First-principles data

LAK on r²SCAN geometries gives a Zn atom (neighbours O at 1.88, 1.94 and 1.96 Å; nearest metal Zn at 2.86 Å; 1.74 Å from the defect) at an O vacancy with one H 4.0 Å away (charge 0; as H on metal; the missing O was bonded to 4 Zn; the metals nearest to the vacant site are Zn at 1.7 Å, Zn at 1.9 Å, Zn at 2.0 Å, In at 2.5 Å and Zn at 3.2 Å) in In-Ga-Zn oxide (amorphous, 5:1:6 metal atomic ratio) (remark: a learned potential made the glass; it may ionize in a larger cell; this form is never the stable one in HSE06) an integrated s spin density within the atom's PAW sphere of 0.028 electrons, an α minus β p-electron population in the atom's PAW sphere of 0.036 electrons and a d-projected spin population within the atomic PAW sphere of 0.011 electrons. rev-vdW-DF2 predicts that an ordered monolayer of the thiol C4H10S (R-SH → RS* + ½ H2, R = butyl) on adsorbate-free Ti(0001) surface (4.49 molecules per nm², 1 per cell) (remark: not checked against measurements; r2SCAN+rVV10's magnetism here may be an artefact; without spin, though the layer may be magnetic) has a ΔE_rxn per molecule (vs uncoated surface + gas, negative if favourable) of -2.98 eV and a monolayer formation energy per unit area from the uncoated surface and the gas (negative if favourable) of -13.4 eV/nm². DD-RSH-CAM gives tin on the antimony site (Sn_{Sb}) in ordered AlSb0.75As0.25 in #215 (an ordered alloy) (remark: spin-orbit coupling matters here, and is left out; not converged with the cell's size; this method missed its lab check) a charge-state transition level (0/1-) referenced to the VBM of 0.42 eV and a charge-state transition level (0/1-) under the CBM of 1.05 eV. r²SCAN+rVV10 predicts that the reaction Ga(CH3)2* + H* → GaCH3* + CH4(g) (elimination from an adsorbed fragment; the group's CH3 leaves with the other site's H) at neighbouring atoms of two dimers in one row (Ge-Ga(CH3)2 and Ge-H) on silicon (001)-2x1 passivated with hydrogen except at the sites involved (2.36 nm² cell) (remark: not checked against measurements) has a barrier height ΔE‡ of 1.58 eV and a backward activation energy from the adsorbed product complex of 1.60 eV.